Calculated properties

crystal, system, functional, remark, result
gaseous NbCl4(NCO), name: tetrachloro(isocyanato)niobium, ωB97X-D3(BJ), -, shortest centre–ligand Nb–Cl bond distance 2.259 angstrom; maximum centre-to-ligand Nb–Cl distance 2.311 angstrom; Nb–N interatomic distance 1.971 angstrom; smallest Cl–Nb–Cl bond angle 90 deg; widest Cl–Nb–Cl angle 120 deg; minimum Cl-Nb-N angle 89 deg
gaseous Rh(acac)(CO), acac: acetylacetonate, ωB97M-V//ωB97X-D3(BJ), -, ΔEST (triplet minus singlet) 34.5 kJ mol⁻¹
clean Si(111)-2×2 with adatoms, "band of the umbrella of SnH3 bonded to Si (one mode per cell) at the reacting site after the step SnH4(g) → SnH3* + H* (at an adatom and the nearest rest atom (bare Si and bare Si)), 1.5 nm² cell", rev-vdW-DF2, the product may have lower forms, vibrational frequency in the harmonic approximation 623 cm^-1
CHC on Mo(321), 1.11 nm² cell, r²SCAN+rVV10//rev-vdW-DF2, -, "adlayer formation energy per adsorbate at 0.9/nm², with gaseous CH4 and H2 as reference states 1.26 eV; adlayer formation energy per adsorbate at 2.7/nm², with gaseous CH4 and H2 as reference states 1.11 eV; adlayer formation energy per adsorbate at 3.6/nm², with gaseous CH4 and H2 as reference states 1.16 eV; adlayer formation energy per adsorbate at 4.5/nm², with gaseous CH4 and H2 as reference states 1.16 eV; adlayer formation energy per adsorbate at 5.4/nm², with gaseous CH4 and H2 as reference states 1.20 eV; adlayer formation energy per adsorbate at 7.2/nm², with gaseous CH4 and H2 as reference states 1.67 eV"
O2 at the Se site of a free-standing CdI2-type (1T) PtSe2 monolayer, -, hybrid DFT (HSE06), "such sites, shapes and spins missed their lab check", "total spin moment, charge state 0 0.0 μB; total spin moment, charge state -1 1 μB"
gaseous Ir((CH3)3CNH)F5, -, PBE0-D3(BJ)//ωB97X-D3(BJ), spin-contaminated; strong spin-orbit coupling is left out, energy of the quartet relative to the doublet 9.4 kJ/mol
reaction RhH(CO)4(g) + 4 O3(g) → Rh(s) + 4 CO2(g) + 1/2 H2(g) + 4 O2(g), -, ωB97M-V with measured sublimation enthalpies, this method missed its lab check, ΔH_rxn(298 K) -18.51 eV
Ir(111) surface with a 1/4 ML (2×2) oxygen overlayer in fcc hollow sites, "C atom (bonded to 3 H and Pt; 4.3 Å above the adsorbate-free surface's top heavy atom; one of 2 alike) of intact adsorbed Pt(MeCp)Me3, coverage 0.98 per nm²", r²SCAN on r²SCAN+rVV10 geometries, -, atoms-in-molecules (AIM) charge on C in the ground state -0.06 e